Calculated properties

## N_O in amorphous In-Ga-Zn-O (In:Ga:Zn = 3:1:1)
HSE06 results
remark: a learned potential made the glass; not checked against measurements, and a related check on crystals missed; a single hole may be bound too weakly
standard deviation over sites of the effective correlation energy U: 0.42 eV

## Sn at a (10-12)[1-210] STGB in hcp Ru, Ru-site substitution, solute areal density 5.84 nm⁻²
r2SCAN results
shortest Sn-Ru contact: 2.65 angstrom
shortest tin-tin distance: 2.70 angstrom
Bader partial charge on the Sn solute: 0.44 e
additional expansion perpendicular to the boundary plane vs. the clean boundary: 0.33 angstrom